DFT results

compound; space group; system; experimental value; functional; remark; formation energy [eV]
Na2MoO4; Fd-3m; point defect V_O^0, 28-atom host supercell, chemical potentials taken from the elemental phases; -; GGA-PBEsol; -; 5.21
ordered Sc0.5In0.5N; P2/m; point defect Sc_In^0 (site 1 of 2), 24-atom host supercell, chemical potentials taken from the elemental phases; -; MACE-MPA-0 (machine-learned potential); -; -4.58
SnSi2O6; C2; point defect V_Sn^0, 36-atom host supercell, chemical potentials taken from the elemental phases; -; GGA-PBEsol; -; 12.12
ordered ZnS0.5Te0.5; P3m1; point defect V_Te^0 (site 3 of 3), 36-atom host supercell, chemical potentials taken from the elemental phases; -; GGA-PBEsol; -; 2.41
TiSi; Cmmm; point defect V_Ti^0, 32-atom supercell at +0.8% equibiaxial strain parallel to (010), Si-rich growth conditions; -; PET-OMat-S (machine-learned potential); -; 0.35
NbW2MoS8; P-6m2; point defect V_S^0 (site 3 of 4), 36-atom host supercell, chemical potentials taken from the elemental phases; -; r2SCAN+D3(BJ); -; 3.67
anatase (TiO2); -; point defect V_O^0, 30-atom supercell, O-rich conditions; -; r²SCAN; doubtful: it includes the strain energy of another functional's geometry; 5.47
Rb2Mg2SbBi; P4mm; point defect Sb_Bi^0, 24-atom host supercell, chemical potentials taken from the elemental phases; -; PET-OMAD-S (machine-learned potential); -; -0.29
PdAu2; I4/mmm; neutral Pd interstitial, 27-atom cell, Au-rich; -; GGA-PBE; doubtful; 5.74
ordered Hf0.5Zr0.5O2; Pc; point defect V_O^0 (site 1 of 4), 24-atom host supercell, chemical potentials taken from the elemental phases; -; GGA-PBE; -; 6.20
ordered PtGe0.25Si0.75; Pm; point defect Si_Pt^0 (site 4 of 4), 32-atom host supercell, chemical potentials taken from the elemental phases; -; GGA-PBE; doubtful: it includes the strain energy of another functional's geometry; 2.92
rock-salt ScAs; -; point defect Cu_i^0, 32-atom supercell, Sc-rich conditions; -; r²SCAN; -; 0.89
Ga2NP; P3m1; point defect V_N^0, 36-atom host supercell, chemical potentials taken from the elemental phases; -; GGA-PBEsol; -; 1.71
LaYH6O6; P-6; point defect V_H^0 (site 2 of 2), 28-atom host supercell, chemical potentials taken from the elemental phases; -; SevenNet-l3i5 (machine-learned potential); -; 2.52
Zr3NbC4; R-3m; point defect Zr_Nb^0, 32-atom host supercell, chemical potentials taken from the elemental phases; -; PET-MAD-S 1.6 (machine-learned potential); -; -0.69
ordered GaSe0.5S0.5; P63mc; point defect V_Se^0, 32-atom supercell at -1.5% equibiaxial strain parallel to (0001), pure elements as reservoirs; -; r²SCAN; doubtful: it includes the strain energy of another functional's geometry; 2.70
K3NbO8; I-42m; point defect V_O^0 (3-fold site), 24-atom host supercell, chemical potentials taken from the elemental phases; -; MACE-MPA-0 (machine-learned potential); -; -0.05
Ge3Si3N8; P-6; neutral Ge-on-Si antisite, 28-atom cell, from the pure elements; -; PBE+D3(BJ); doubtful: it includes the strain energy of another functional's geometry; 2.38
ordered Sn0.5Ge0.25Si0.25O2; C2; point defect Li_i^0, 24-atom host supercell, chemical potentials taken from the elemental phases; -; PBE+D3; -; -2.39
Ti2MnCo; Fm-3m; point defect Ti_Mn^0, 32-atom host supercell, chemical potentials taken from the elemental phases; -; RPBE; doubtful: it includes the strain energy of another functional's geometry; 2.02
hcp Cu; P63/mmc; neutral Cu vacancy, under +2% of biaxial strain in the (0001) plane, 36-atom cell, from the pure elements; Cu (fcc, Fm-3m): vacancy formation energy 1.24 eV (monovacancy, positron annihilation); r²SCAN; doubtful: it includes the strain energy of another functional's geometry; 1.07
trigonal Se; -; point defect Se_i^0, 27-atom host supercell, chemical potentials taken from the elemental phases; -; r2SCAN+D3(BJ); -; 1.25
Ga5AlAsSb5; Pmm2; point defect Ga_Sb^0 (site 5 of 5), 24-atom host supercell, chemical potentials taken from the elemental phases; -; PET-MAD-S 1.6 (machine-learned potential); -; 1.28
Ge2CO2; I-4m2; point defect V_O^0, biaxial ε_∥ = -0.5%, (001) plane in the ordered lattice's basis, cell size 25 atoms, μ_i at pure-element values; -; SevenNet-0+D3(BJ) (machine-learned potential); -; 2.74